Computed values

gas-phase dissociative electron attachment e⁻ + BMe(NEt2) → B(NEt2) + CH3⁻ | ωB97M-V//ωB97X-D3(BJ) (remark: not checked against measurements) | thermodynamic threshold (T = 0 K): 2.76 eV
methylated a-SiO2 representing SiOCH, with surface densities of 2.8 nm⁻² for Si-CH3 and 1.4 nm⁻² for OH, reaction Ru(tmm)(CO)3 → Ru(tmm)(CO)2* + CO (Ru(tmm)(CO)3 = tricarbonyl(trimethylenemethane)ruthenium), 1.45 nm² cell | r2SCAN+rVV10 (remark: one patch of a glass that a learned potential made; the slab may have a lower form) | d(Ru–O) of the new bond in the product: 2.31 angstrom
interstitial O atom in a TiN(001)/amorphous Ta2O5/TiN(001) structure with 5.2 O/nm² added, 1.8 Å from the electrode's outer plane at interface 2, 8.6×10¹³ per cm² | LAK (remark: one site in one model; includes another atom's leaving its site; not checked against measurements) | formation energy with the electron reservoir at the electrode Fermi level and O2 molecules as the atomic reservoir: -3.37 eV
amorphous ternary oxide containing indium and zinc in a mole ratio of 1 to 3, In atom (neighbours O at 2.09, 2.09, 2.18, 2.20 and 2.22 Å; nearest metal Zn at 2.96 Å; 4.6 Å from the defect) at interstitial H (charge 0; as H on metal; nearest metals Zn at 1.6 Å, Zn at 1.7 Å, Zn at 2.8 Å, In at 2.9 Å and Zn at 3.4 Å) | DFT-r2SCAN (remark: a learned potential made the glass; the structure isn't a minimum in HSE06; this method's Ga and In couplings were 30 to 70% too small in two measured radicals; the isotropic part lacks core polarization; this form is never the stable one in HSE06) | Fermi contact term for ¹¹⁵In: -38.4 MHz | principal value of A(¹¹⁵In) with the smallest magnitude: -38.1 MHz | ¹¹⁵In A-tensor principal value (middle by absolute value): -38.1 MHz | principal value of A(¹¹⁵In) with the largest magnitude: -39.1 MHz
β-Si3N4(0001) with 6.0 NH2 and 6.0 NH per nm², F atom (bonded to C; 1.7 Å above the adsorbate-free surface's top heavy atom; one of 3 alike) of intact adsorbed hexafluoroacetylacetone (enol), coverage 0.67 per nm² | PBEsol ΔSCF on r2SCAN+rVV10 geometries (remark: not checked against measurements; at best metastable, as a reacted form is lower) | core-level shift (CLS) of F 1s with respect to F bound to C and 1.34 Å from its heavy neighbour in the free hexafluoroacetylacetone molecule: -2.74 eV
Pbcn-phase Hf0.5Zr0.5O2 with C substituting 6.25% of the cations, stress-free, one quasi-random Hf15Zr15C2O64 cell | r2SCAN+rVV10 (remark: not checked against measurements) | relative energy with respect to the ferroelectric Pca2_1 phase: 140.8 meV per formula unit
clean α-Al2O3(0001) surface, ordered monolayer of the carboxylic acid C13H26O2 (R-COOH → RCOO* + H*, R = dodecyl, H* on a surface anion), 5.11 molecules per nm², 1 per cell | optB88-vdW on rev-vdW-DF2 geometries (remark: this kind of calculation missed its lab check; such changes were mostly too negative) | coating-induced vacuum level shift without band bending: -0.48 eV
excess fluorine atom in a-TiSi, mean over cells | DFT-r2SCAN (remark: not checked against measurements; a site's energy may be too low, if the glass itself settled; a most stable site has a host atom moved to another place, and a lower one may have been missed; a learned potential made the glass) | zero-point correction to the solution energy at the most stable site (from F2 gas): 0.03 eV
SiN(C(CH3)(NCH(CH3)2))(CH(CH3)2) adsorbed on the Si termination of CoSi2(111) | optB88-vdW//rev-vdW-DF2 (remark: the same calculation in rev-vdW-DF2 missed its lab check) | energy of formation from CH4(g), NH3(g), SiH4(g) and H2(g): 4.50 eV
Si(100)-(2×1), with one H on each dimer atom, N atom (in C2H6N; bonded to 2 C, and to Si of the surface) of the adsorbed product of the step Si-H* + HfCp(NMe2)3 → Si-NMe2* + HfH(C5H5)(NMe2)2, coverage 0.85 per nm² | r2SCAN on r2SCAN+rVV10 geometries (remark: the product may have lower forms) | ground-state q_Bader(N): -1.56 e | Bader charge of N with the core hole (hole charge included): -1.35 e | Bader electron gain ΔN of the adsorbate in response to core ionization (overestimates the transferred charge): 0.25
Ru substituting for Rh at the Σ3 (111)[1-10] symmetric tilt grain boundary in RhAl with the CsCl structure, one solute atom per 0.61 nm² | DFT-PBEsol (remark: not checked against measurements) | E_seg,min (from a substitutional site in bulk RhAl, negative if bound): 0.25 eV
Ir/Ir(111), single adatom at a B-type step with alternating Ir and Mn edge atoms | RPBE (remark: the adatom is metastable, as it's lower once it enters or rearranges the surface; the added element's arrangement is assumed) | energy at the lower step edge relative to the terrace: -0.831 eV